Sc5InN6 (space group P2/m); RPBE; directionally averaged hole effective mass (harmonic mean): 0.443 m0
Al7P6As (space group No. 8); r2SCAN+D3(BJ)-ATM; directionally averaged hole effective mass (harmonic mean): 0.359 m0
CdZnSSe (space group No. 156), under biaxial strain of -0.75% in the (0001) plane; r²SCAN; directionally averaged hole effective mass (harmonic mean): 0.394 m0; elastic strain energy: 1.037 meV/atom; mean in-plane stress (negative in compression): -0.814 GPa
Rb2AgInF6 (rubidium silver indium fluoride) (space group No. 225); PBEsol+D3 (remark: doubtful); directionally averaged hole effective mass (harmonic mean): 1.839 m0
Al4TeSe2S, atomically thin sheet, in-plane uniaxial ε = +1%, ⊥ shortest lattice translation; GGA-PBEsol; directionally averaged hole effective mass (harmonic mean): 0.232 m0; elastic strain energy: 0.578 meV/atom; in-plane uniaxial stress (+ tensile, − compressive): 0.649 N/m
scandium niobate (space group No. 65), +2.4% shear deformation between [100] and [001]; AM05; directionally averaged hole effective mass (harmonic mean): 2.188 m0; elastic strain energy: 2.552 meV/atom; shear stress: 2.842 GPa
Mo2S3Te (space group No. 44), uniaxially strained by +0.8% along [100]; PBE+D3(BJ); directionally averaged hole effective mass (harmonic mean): 2.731 m0; elastic strain energy: 0.629 meV/atom; stress along the uniaxial loading direction (positive for tension): 1.448 GPa
In2Al3P3As2 (space group No. 160), +2.4% equibiaxial strain in (0001), other strain components zero; GGA-PBEsol; directionally averaged hole effective mass (harmonic mean): 0.212 m0; elastic strain energy: 13.96 meV/atom; mean in-plane stress (negative in compression): 3.815 GPa
BaSrHfZrO6 (space group No. 47), uniaxially strained by -0.5% along [001]; LDA (remark: doubtful); directionally averaged hole effective mass (harmonic mean): 1.189 m0
PbTi2SnO6 (lead titanium tin oxide) (space group No. 99), under biaxial strain of -0.75% in the (110) plane; GGA-PBEsol; directionally averaged hole effective mass (harmonic mean): 0.442 m0; elastic strain energy: 0.797 meV/atom; mean in-plane stress (negative in compression): -1.044 GPa
GeSi2N4 (space group No. 6), under biaxial strain of +1% in the (100) plane; GFN1-xTB (tight binding); directionally averaged hole effective mass (harmonic mean): 1.912 m0; elastic strain energy: 2.119 meV/atom; mean in-plane stress (negative in compression): 2.903 GPa
NaBiF2Cl2 (space group No. 99); revTPSS (remark: doubtful); directionally averaged hole effective mass (harmonic mean): 4.000 m0